{"formula": "Na₁₄F₁₃", "sg": "Fm3̄m, #225", "xc": "r²SCAN", "D_calc [g/cm³]": 2.73, "ΔE vs. competing phases [meV/atom]": 84, "cohesive energy per atom [eV/atom]": 3.74}
{"formula": "Rb₃Sn₂Br₉", "sg": "P3m1, #156", "xc": "HSE", "calculated E_gap [eV]": 1.11}
{"formula": "Hf₂TiGeO₈", "sg": "I4̄, #82", "xc": "DD-RSH-CAM with spin-orbit coupling", "calculated energy by which the lowest direct gap exceeds the band gap with the DD-RSH-CAM functional [eV]": 0.35}
{"formula": "Co2V2O7", "sg": "P21/c", "xc": "r²SCAN+U", "D_calc [g/cm³]": 4.28, "ΔE vs. competing phases [meV/atom]": -8}